Calculated properties

Q: What does DFT (PBEsol) give for Al_Si in an amorphous HfO2/amorphous SiO2 stack between TiN(001) electrodes with 1.7 excess O per nm² (2.9 Å from the electrode's outer plane at interface 2 (with the amorphous SiO2), at a site bonded to 4 O, 8.6×10¹³ per cm²) (remark: one site in one model; only its sign was checked against measurements)?
A: The electron barrier shift (positive for an increase in effective work function) is 0.43 eV.

Task: estimate the LAK result for Cl_O in the TiN(001)/a-HfO2/TiN(001) stack (2.4 Å from the electrode's outer plane at interface 1, at a site bonded to 2 Hf + 1 Ti, 8.6×10¹³ per cm²) (remark: one site in one model; includes a wider rearrangement of the stack; only its sign was checked against measurements).
Answer: electron barrier shift (positive for an increase in effective work function) -0.10 eV